Computed values

With HSE03, we obtain for AuLi2KO2 (No. 107) a calculated band gap of 4.0 eV.

Calculations on CrMoS4 (No. 187) (-1.2% biaxial strain in the (0001) plane) with HSEsol yield a calculated band gap of 0.8 eV.

Calculations on orthorhombic CsPbBr3 (Pnma) (+2% uniaxial strain along [100], other dimensions held) with HSEsol yield a calculated band gap of 3.7 eV.

With GW (G₀W₀@PBE), we obtain for Ga2BN3 (No. 146) a calculated band gap of 4.0 eV.

With revPBE, we obtain for AlCu (No. 166) a calculated band gap of 0.0 eV. Experiment gives AlCu (body-centered orthorhombic) a band gap of 0 eV (metallic, no gap).

With DFT-PBE, we obtain for VLiOS (No. 156) a calculated band gap of 0.0 eV.

Calculations on ZnMgSiO4 (No. 24) with HSE06@PBE yield a calculated band gap of 5.3 eV.

Calculations on SiSn (Cm) (+3% shear strain between [100] and [010]) with PW91 yield a calculated band gap of 0.0 eV.

With DFT-PBEsol, we obtain for CdSiN2 (No. 160) (-0.5% biaxial strain in the (0001) plane) a calculated band gap of 0.0 eV.

Calculations on Ti2PbCaO6 (No. 123) with DFT-PBEsol yield a calculated band gap of 1.5 eV.

With revTPSS, we obtain for YIn3Sc4N8 (No. 6) a calculated band gap of 1.0 eV.

Calculations on Sc2Ge2S5 (No. 164) with DFT-HSE06 yield a calculated band gap of 1.4 eV.

With DFT-PBEsol, we obtain for Ta2NbW2C5 (R-3m) (-1.5% biaxial strain in the (0001) plane) a calculated band gap of 0.0 eV.

Calculations on ZrO2 (P42/nmc) (-1% uniaxial strain along [001]) with GW (G₀W₀@PBE) yield a calculated band gap of 5.4 eV. Experiment gives unstrained ZrO2 (tetragonal, P42/nmc) a band gap of 5.8 eV.

With revPBE, we obtain for α-gallium(III) oxide (No. 167) a calculated band gap of 2.9 eV. In experiments on it, the band gap is 5.1 eV (α, corundum).

With DFT-PBEsol, we obtain for TiGaO3 (R3c) (on the lattice of TiInO3) a calculated band gap of 0.0 eV.